Relaxed structures from a DFT study of an N vacancy near the interface of amorphous Al2O3 on amorphous Si3N4

They can include metastable forms and reference structures, such as a clean host or a free molecule. Learned potentials proposed many of the starting structures, and made any amorphous part.

A periodic cell (Al104N143O156Si108, charge +3), relaxed in HSE06:
511
Lattice="11 11 0 -11 11 0 0 0 22.616" pbc="T T T"
Si 0.866 6.185 0.146
Si 0.926 17.154 0.134
O 0.107 4.725 0.236
Si -5.159 12.146 0.234
Si 5.84 12.13 0.198
N -4.367 13.694 0.247
N 6.627 13.658 0.226
N 4.534 4.86 0.316
O 0.123 15.723 0.254
N 4.548 15.829 0.261
N -0.26 1.899 0.43
N 0.111 10.24 0.44
N -0.277 12.935 0.407
O 0.02 7.522 0.51
O 0.102 18.483 0.526
N 0.141 21.2 0.482
Si -0.864 8.881 0.709
Al 1.986 9.903 0.742
N 2.284 3.221 0.786
Al -8.959 9.898 0.765
N 2.299 14.214 0.777
Si -4.989 15.215 0.779
Si 6.018 15.189 0.752
Si -0.763 19.813 0.785
Al -2.228 13.402 0.93
Al -2.177 2.366 0.954
O 8.643 11.536 1.117
O -2.388 11.61 1.146
Si -7.829 12.745 1.077
Si 3.168 12.732 1.053
N 2.183 6.025 1.194
N 2.228 17.007 1.187
Si 3.137 4.612 1.289
N 1.955 11.617 1.342
Si 3.18 15.598 1.268
Si 3.27 7.316 1.416
N 7.032 9.003 1.397
N -4.089 9.144 1.383
N -9.03 11.613 1.353
Si 3.321 18.304 1.404
Si 0.301 0.626 1.536
Si 0.281 11.664 1.498
N -2.369 17.186 1.571
N -2.222 6.032 1.661
N 6.069 11.479 1.758
N -4.926 11.59 1.816
N -8.502 8.667 2.025
N 2.446 8.682 2.029
Si -3.503 10.71 1.981
Si 7.536 10.731 1.994
Si -2.802 18.779 2.119
N -4.553 4.65 2.333
N -1.492 8.989 2.264
N -6.289 6.995 2.38
N 4.668 7.014 2.423
N -4.551 15.708 2.373
N -1.419 19.811 2.374
Si -5.136 8.348 2.519
N -6.955 12.886 2.55
N 4.061 12.871 2.523
Si -2.349 7.485 2.613
Si 5.759 8.374 2.562
N -2.165 3.143 2.678
Si -2.84 4.731 2.658
N -2.137 14.284 2.71
Si -2.84 15.896 2.679
N 3.664 4.488 2.983
Si -6.118 11.402 3.042
Si 4.898 11.42 3.018
N 3.7 15.479 2.963
N -6.162 9.591 3.12
N 4.77 9.629 3.072
N -0.12 11.371 3.144
N -0.09 0.242 3.163
Si 5.072 5.452 3.173
Si 5.122 16.458 3.157
N -3.906 7.483 3.347
N 7.079 7.652 3.399
Si 3.127 9.328 3.45
Si -7.801 9.291 3.456
Si 9.684 10.046 3.624
Si -1.306 10.123 3.582
N 8.084 10.739 3.638
N -2.907 10.802 3.637
Si -7.638 13.935 3.72
Si 3.392 13.941 3.696
N -8.148 10.954 3.895
N 2.807 10.983 3.888
N 1.681 13.549 3.925
N 1.685 2.483 3.982
N -1.522 7.198 4.04
Si -9.677 11.815 4.044
Si 1.306 11.874 4.035
N 0.346 4.895 4.104
N 0.326 16.014 4.212
Si -2.017 13.717 4.32
N -2.511 16.544 4.296
Si -2.131 3.093 4.433
N -2.565 4.955 4.443
N -5.406 11.727 4.548
N 5.599 11.706 4.533
Si -0.844 5.809 4.677
Si -3.747 6.424 4.701
Si -3.846 17.587 4.691
N -5.289 5.636 4.78
N 5.688 5.718 4.79
Si -0.913 16.773 4.843
Si 0.707 3.554 4.973
Si -3.825 11.374 4.982
Si 7.199 11.426 4.971
Si 0.739 14.59 4.953
N -8.233 8.81 5.102
N 2.779 8.851 5.13
N -0.955 9.501 5.15
N -1.052 20.395 5.19
N -3.285 13.138 5.265
N 7.68 13.168 5.28
N 4.018 13.778 5.33
N -6.946 13.857 5.341
N -0.731 13.748 5.437
N -0.762 2.769 5.499
Si -1.656 7.964 5.581
Si -8.288 10.502 5.592
Si 2.695 10.557 5.583
N -9.873 11.201 5.656
N 1.138 11.287 5.672
Si -6.12 12.425 5.888
Si 4.89 12.39 5.893
N -3.343 7.446 6
N 7.512 7.51 6.05
N -0.841 17.843 6.132
N -0.701 6.69 6.187
Si -1.893 19.202 6.153
N 7.076 10.185 6.316
N -3.807 10.268 6.337
Si -0.129 10.424 6.347
Si -0.165 21.402 6.346
Si 5.288 5.553 6.441
Si 5.207 16.523 6.404
N 1.529 3.777 6.489
Si 2.972 7.933 6.516
N 1.497 14.722 6.481
Si 2.986 18.85 6.454
N -7.214 11.334 6.606
N 3.804 11.292 6.623
Si 3.206 3.536 6.682
N -6.355 7.239 6.711
Si 3.172 14.443 6.678
N 4.838 7.466 6.762
Si -3.788 13.891 6.789
Si 7.177 13.888 6.805
Si 6.468 8.583 6.88
N 3.827 5.092 7.038
N 9.613 11.448 6.984
N -1.281 11.507 7.027
N 3.777 15.964 7.015
Si -3.809 8.628 7.092
N -4.926 12.639 7.15
N 1.848 17.738 7.134
Si -1.009 2.113 7.152
N 1.892 6.79 7.223
N 6.061 12.601 7.165
Si -0.951 13.152 7.185
N -4.697 15.369 7.234
N 6.262 15.353 7.248
Si 8.268 10.533 7.526
Si -2.645 10.671 7.532
Si 0.187 17.558 7.493
Si 0.195 6.52 7.557
N 0.45 9.451 7.622
N 0.485 20.481 7.628
N 8.883 8.932 7.681
N -2.201 8.986 7.659
N -2.387 2.876 7.812
N -7.793 8.994 7.815
N -2.355 13.908 7.791
N 3.178 9.03 7.884
Si 0.86 3.912 8.093
N 3.492 13.542 8.114
N -7.454 13.59 8.098
Si 0.864 14.951 8.093
Si -6.435 8.002 8.237
Si -7.46 11.89 8.209
Si 3.522 11.852 8.23
Si 2.926 16.855 8.199
Si 2.908 5.859 8.265
N -0.333 16.112 8.344
N 0.244 2.356 8.416
N -0.295 5.084 8.443
Si 4.486 8.081 8.43
N 0.25 13.408 8.457
N -4.804 8.41 8.557
N 6.133 8.499 8.62
Si -0.832 8.861 8.621
Si -9.13 9.694 8.626
Si 1.797 9.693 8.664
Si -0.747 19.898 8.664
N -8.926 11.361 8.818
N 2.033 11.356 8.825
Si -4.731 12.114 8.804
Si 6.264 12.091 8.821
N -0.228 18.382 8.923
N 2.136 4.593 9.032
N -0.278 7.375 8.96
N -3.393 11.039 9.027
N 7.586 10.977 9.029
Si 6.024 15.049 9.026
Si -4.966 15.063 9.03
N 2.124 15.624 9.027
N 3.762 6.88 9.419
N -6.227 11.511 9.363
N 4.759 11.488 9.38
N 3.797 17.888 9.359
Si -2.717 3.25 9.471
N -4.285 13.557 9.536
Si -2.707 14.27 9.464
Si 3.26 3.448 9.585
N -3.518 4.806 9.574
N 6.7 13.534 9.559
Si 3.237 14.457 9.576
N -3.51 15.827 9.566
Si 1.175 1.555 9.664
Si 1.171 12.569 9.688
Si -0.41 6.034 9.936
Si -0.422 17.042 9.887
N -1.097 9.79 9.974
N -6.336 15.332 9.992
N 4.65 15.314 9.986
N -1.089 20.767 10.022
Si -4.81 8.441 10.294
Si 6.183 8.468 10.34
N 1.581 9.175 10.286
N 1.609 20.178 10.252
Si -2.631 10.334 10.429
Si 8.373 10.326 10.441
N 2.32 2.482 10.611
N 2.304 13.501 10.623
Al -7.934 8.127 10.686
N -1.647 3.097 10.802
O -4.71 6.751 10.832
O 6.287 6.768 10.833
Al 3.006 8.122 10.771
N -6.31 9.112 10.799
N 4.646 9.1 10.797
N -1.653 14.106 10.802
O -1.805 17.279 10.811
N 0.258 0.859 10.948
Si -3.338 5.746 10.887
O -1.793 6.204 10.876
Si -6.432 10.857 10.934
Si -3.328 16.776 10.874
Si 0.273 10.079 10.966
Si 4.541 10.855 10.956
N 0.244 11.863 10.958
Al 4.567 16.808 11.03
O 0.671 16.861 11.031
Si 0.316 21.079 10.97
Al 4.577 5.804 11.07
O 0.717 5.917 11.06
N -3.532 9.056 11.204
N 7.457 9.073 11.249
Si -1.175 1.62 11.549
N -2.383 11.467 11.637
N 8.618 11.475 11.632
Si -1.188 12.622 11.553
O -7.772 11.14 11.871
O 3.203 11.159 11.874
O 3.427 17.899 11.922
O 3.432 6.887 11.967
N -5.338 11.412 12.13
N 5.651 11.388 12.15
Al -8.361 12.775 12.293
Al 2.634 12.796 12.301
Al -1.771 4.011 12.418
O -3.325 4.995 12.428
O -0.03 9.645 12.443
Al -1.774 15.004 12.428
O -3.302 16.03 12.417
O 0.019 20.664 12.456
Al 0.933 16.801 12.735
O 4.978 5.17 12.81
Al 0.937 5.806 12.765
O 4.962 16.185 12.8
Al -3.649 11.312 12.887
Al 7.356 11.306 12.885
Al -3.686 8.463 12.982
Al 7.319 8.462 13.014
O -7.018 13.769 13.08
O 3.987 13.771 13.084
O -1.205 2.331 13.166
O -1.228 13.334 13.166
O -0.43 4.708 13.256
O 1.993 15.461 13.347
O -0.433 15.708 13.256
O 1.993 4.458 13.357
Al -6.219 10.217 13.418
Al -5.673 12.741 13.434
Al 5.333 12.746 13.44
Al -6.694 7.236 13.456
O -4.83 7.243 13.468
Al 4.306 7.247 13.492
O 6.166 7.245 13.48
Al 4.807 10.223 13.466
O 1.421 1.714 13.7
O 1.124 7.213 13.69
Al -1.065 9.725 13.75
O 1.417 12.729 13.709
O 1.105 18.205 13.666
Al -1.048 20.724 13.742
Al -4.5 5.497 13.816
O -2.116 8.269 13.814
Al -4.493 16.498 13.82
O -2.102 19.267 13.816
Al 0.639 3.375 13.921
Al 3.684 4.404 13.949
O -7.073 8.847 13.873
O 3.926 8.861 13.883
O -4.379 9.846 13.905
O 6.624 9.842 13.938
O -3.938 12.779 13.921
O 7.07 12.771 13.916
Al 0.644 14.391 13.932
Al 3.686 15.411 13.943
O -2.264 10.917 14.24
O 8.743 10.91 14.234
O -6.528 11.569 14.486
O 4.488 11.583 14.513
O 3.821 6.167 14.795
Al -2.209 12.72 14.833
Al 8.8 12.714 14.828
O 3.815 17.167 14.775
O 0.28 9.861 14.912
O 0.28 20.85 14.922
Al 0.886 8.192 15.025
Al -10.004 11.534 15.045
Al 0.995 11.543 15.049
Al 0.9 19.184 15.007
O -3.135 5.97 15.083
O -3.132 16.976 15.09
O -5.039 15.295 15.157
O 5.959 15.284 15.153
Al -2.18 7.419 15.41
Al -2.164 18.417 15.41
O -2.254 3.42 15.486
O -2.255 14.432 15.493
Al -3.532 10.265 15.566
Al 7.474 10.271 15.582
O -0.504 1.248 15.71
O 0.555 3.565 15.695
O 3.39 3.68 15.665
O -0.503 12.269 15.704
O 0.552 14.589 15.703
O 3.393 14.675 15.664
O -0.467 7.386 15.961
O -0.455 18.379 15.954
O -8.671 11.133 16.111
O 2.332 11.137 16.114
Al -3.531 4.573 16.184
O 2.207 8.277 16.194
Al -6.753 11.264 16.209
Al 4.245 11.271 16.23
Al -3.535 15.578 16.189
Al 3.121 17.761 16.246
O 2.213 19.273 16.183
Al 3.106 6.758 16.258
O -2.891 8.773 16.336
O 8.122 8.771 16.341
O -2.841 11.869 16.421
O 8.161 11.861 16.423
O -4.974 10.685 16.459
O 6.029 10.672 16.492
Al -6.046 14.467 16.505
Al 4.959 14.464 16.507
Al -0.938 3.573 16.645
O 1.757 5.678 16.603
O 1.771 16.684 16.609
Al 1.976 3.926 16.698
Al -0.939 14.575 16.656
Al 1.984 14.932 16.698
O -6.115 12.766 16.883
O 4.893 12.762 16.91
Al 0.169 6.284 17.191
Al 0.182 17.285 17.182
O -1.218 5.184 17.345
Al -8.678 9.713 17.255
Al 2.315 9.718 17.263
Al -4.383 12.305 17.289
Al 6.628 12.308 17.311
Al -1.093 11.81 17.352
Al 9.906 11.806 17.363
O -4.179 14.194 17.355
O 6.828 14.191 17.361
O -1.223 16.196 17.361
O -4.193 5.671 17.568
O -7.031 10.114 17.595
O 3.966 10.11 17.604
O -4.2 16.679 17.584
O 4.153 6.828 17.67
O 4.165 17.818 17.655
O -1.411 2.487 17.962
O -1.417 13.486 17.968
O -1.453 10.197 18.061
O 9.512 10.21 18.125
O -6.445 15.158 18.099
O 4.558 15.157 18.097
Al -5.141 6.97 18.231
Al 8.208 8.939 18.216
Al -2.799 8.958 18.226
O 1.507 3.413 18.323
Al 5.844 6.968 18.257
O -4.636 8.608 18.306
O 6.386 8.602 18.345
O 1.499 14.421 18.319
O 0.466 0.8 18.375
O 0.477 11.803 18.358
O 1.319 9.261 18.593
Al -5.582 10.105 18.618
Al 5.423 10.103 18.616
O 1.314 20.255 18.581
Al -4.686 15.312 18.742
Al 6.314 15.327 18.748
O 0.815 6.434 18.809
O -2.036 7.445 18.828
O -4.291 11.394 18.843
O 0.791 17.431 18.81
O -2.011 18.466 18.836
O 6.743 11.362 18.856
Al 3.642 6.229 19.306
Al -0.039 10.283 19.273
Al -1.796 16.758 19.327
Al 3.671 17.214 19.294
Al -0.016 21.287 19.302
Al 1.472 1.905 19.428
Al -1.818 5.768 19.375
Al 1.476 12.905 19.413
Al -1.787 3.156 19.518
Al -1.795 14.143 19.53
O -3.084 4.463 19.61
Al -6.992 14.37 19.648
O -3.085 15.465 19.606
O -7.74 12.79 19.707
O 3.266 12.786 19.691
Al 4.022 14.364 19.65
O -0.657 4.47 19.77
O -5.62 6.152 19.84
O -0.656 15.453 19.77
Al 1.28 18.811 19.845
Al 1.096 4.801 19.922
O 5.347 6.177 19.867
Al 1.257 7.823 19.855
Al 1.104 15.788 19.905
O 2.941 4.791 19.987
O 3.067 7.728 20.009
O 2.95 15.785 19.971
O 3.086 18.719 19.985
O -3.007 9.449 20.099
O 7.981 9.41 20.248
O -6.47 10.164 20.158
O 4.532 10.16 20.16
O -5.308 14.43 20.2
O 5.707 14.411 20.192
Al -3.106 11.293 20.298
Al 7.926 11.296 20.305
O -0.145 8.786 20.409
O -1.215 11.266 20.447
O -2.886 13.09 20.394
O 8.136 13.082 20.371
O -0.107 19.782 20.433
O 9.792 11.228 20.495
Al -1.794 8.178 20.602
Al -1.736 19.158 20.631
O -9.596 11.503 20.705
O 1.406 11.525 20.701
O 1.029 3.125 20.925
Al 3.328 11.345 20.944
O 1.046 14.133 20.918
Al -7.656 11.347 20.959
O -1.911 6.446 21.086
O 1.154 17.28 21.147
O -1.899 17.436 21.052
O 1.131 6.303 21.16
Al -6.889 8.701 21.167
Al 4.093 8.709 21.178
Al -3.793 14.417 21.22
Al 7.23 14.404 21.22
O -5.084 8.092 21.476
O 5.897 8.098 21.52
Al -0.047 0.482 21.723
Al -0.066 11.518 21.686
Al -5.66 6.331 21.84
Al 5.304 6.337 21.846
O -4.241 11.077 21.81
O 6.768 11.061 21.806
O -8.098 9.775 21.899
O 2.878 9.778 21.895
Al 7.133 9.242 22.037
O -4.148 5.248 22.206
Al -3.936 9.244 22.168
O -4.18 16.265 22.203
O -2.203 3.726 22.288
O -2.131 8.772 22.287
O -2.214 14.766 22.293
N -6.805 12.217 22.411
N 4.192 12.194 22.396
O -2.067 19.681 22.382
Al -2.274 5.481 22.521
O -7.083 7.436 22.478
O 3.898 7.456 22.509
Al -2.315 16.509 22.471
Si 0.785 3.24 22.577
Si 0.8 14.245 22.566
